Simulation summary

NbTe2 [No. 160], using the MoTe2 cell parameters; rev-vdW-DF2; DOS near EF (about ±0.2 eV) 1.107 states/eV per atom; average vF 2.002 10⁵ m/s
Ni3Cu3Sn2 [No. 166], 5 GPa; DFT-PBE; DOS near EF (about ±0.2 eV) 0.444 states/eV per atom
HfZrTiN3 [Imm2], -0.8% uniaxial strain along [100]; r2SCAN+rVV10; DOS near EF (about ±0.2 eV) 0.385 states/eV per atom
RuNi2Ge6 [No. 164], using the RuNi2Si6 cell parameters; DFT (LDA); DOS near EF (about ±0.2 eV) 0.333 states/eV per atom
SbB3N4 [No. 187]; DFT (LDA); DOS near EF (about ±0.2 eV) 0.298 states/eV per atom
Ta2TiC3 [No. 71], (010) in-plane biaxial strain of -1.5%, no out-of-plane cell relaxation; DFT-PBE; DOS near EF (about ±0.2 eV) 0.299 states/eV per atom; total energy per atom referenced to zero strain 12.62 meV/atom; avg. in-plane stress (+ = tension) -12.84 GPa
YVS6, sheet, +4.8% biaxial strain in its plane; r2SCAN+rVV10; DOS near EF (about ±0.2 eV) 0.430 states/eV per atom; degree of spin polarisation around EF 57.71 %; maximum local spin moment 1.153 Bohr magnetons
Zr2TiVSi4 [No. 25], 9 GPa; DFT-PBEsol; DOS near EF (about ±0.2 eV) 0.493 states/eV per atom
ordered In0.5Ga0.5 [No. 39], under uniaxial strain of -1.2% in the [001] direction; DFT (LDA); DOS near EF (about ±0.2 eV) 0.233 states/eV per atom; total energy per atom referenced to zero strain 0.694 meV/atom; uniaxial stress (+ tensile, − compressive) -0.711 GPa
CoFe [Pm-3m], -1% uniaxial strain along [111]; WC; DOS near EF (about ±0.2 eV) 0.751 states/eV per atom; degree of spin polarisation around EF -63.99 %; maximum local spin moment 2.701 Bohr magnetons [experiment: unstrained CoFe (CuZn type, Pm-3m): ordered moment 3 μB (for Fe, ordered state)]
AgNi2Sb [No. 166], 4.5 GPa; DFT (r2SCAN); DOS near EF (about ±0.2 eV) 0.478 states/eV per atom
breithauptite (NiSb) [No. 194], ε_biax = +0.75% in the (0001) plane; DFT-PBE; DOS near EF (about ±0.2 eV) 0.590 states/eV per atom; average vF 6.092 10⁵ m/s; total energy per atom referenced to zero strain 1.300 meV/atom; avg. in-plane stress (+ = tension) 1.372 GPa
RbCuScN2 [No. 115]; DFT-PBE; DOS near EF (about ±0.2 eV) 0.523 states/eV per atom; degree of spin polarisation around EF 22.75 %; maximum local spin moment 0.222 Bohr magnetons
Ti5C2N3 [No. 166]; vdW-DF-C09; DOS near EF (about ±0.2 eV) 0.317 states/eV per atom
VSi3 [Pm-3n]; r2SCAN+rVV10; DOS near EF (about ±0.2 eV) 0.441 states/eV per atom; degree of spin polarisation around EF -64.90 %; maximum local spin moment 1.275 Bohr magnetons
CsYNi4As4 [No. 12]; DFT-PBE; DOS near EF (about ±0.2 eV) 0.646 states/eV per atom
D022-TiGa3 [No. 139], under uniaxial strain of -3% in the [110] direction; DFT-PBE; DOS near EF (about ±0.2 eV) 0.343 states/eV per atom; average vF 5.809 10⁵ m/s; total energy per atom referenced to zero strain 12.13 meV/atom; uniaxial stress (+ tensile, − compressive) -8.147 GPa
Ca2P [R-3m], -0.5% biaxial strain in the (0001) plane; r2SCAN+D3(BJ); DOS near EF (about ±0.2 eV) 0.495 states/eV per atom; average vF 3.581 10⁵ m/s; total energy per atom referenced to zero strain 0.460 meV/atom; avg. in-plane stress (+ = tension) -0.394 GPa
PtCoNi2Ge2Si2 [No. 6], ε_biax = -1% in the (010) plane; DFT-PBEsol; DOS near EF (about ±0.2 eV) 0.300 states/eV per atom; total energy per atom referenced to zero strain 1.487 meV/atom; avg. in-plane stress (+ = tension) -1.841 GPa
Ba4BiSb [No. 107], (001) in-plane biaxial strain of -2.4%, no out-of-plane cell relaxation; DFT-PBE; DOS near EF (about ±0.2 eV) 0.664 states/eV per atom; total energy per atom referenced to zero strain 7.916 meV/atom; avg. in-plane stress (+ = tension) -1.202 GPa
In2AuAlSb4 [No. 115]; revTPSS; DOS near EF (about ±0.2 eV) 0.435 states/eV per atom
PdNiGeSi [No. 6], ε_biax = +1.5% in the (001) plane; DFT-PBE; DOS near EF (about ±0.2 eV) 0.284 states/eV per atom; total energy per atom referenced to zero strain 3.963 meV/atom; avg. in-plane stress (+ = tension) 2.884 GPa
PdNi3Ge2Si2 [No. 6]; DFT-PBEsol; DOS near EF (about ±0.2 eV) 0.278 states/eV per atom
Cd3PdN [No. 221]; DFT (LDA); DOS near EF (about ±0.2 eV) 0.423 states/eV per atom